DFT results

crystal; symmetry; case; theory; V/N [Å^3/atom]
Zr-Ru-Co compound ZrRuCo4; F-43m; +1% biaxial strain parallel to (001); PBEsol; 12.6
Cu3Ni2; P-3m1; -; PET-OMat-S (machine-learned potential); 12.7
AlB2N3; C2/m; at 0.5 GPa; r2SCAN+rVV10; 10.1
Os3Ge (osmium germanide); P6_3/mmc; -; MACE-MPA-0 (machine-learned potential); 14.2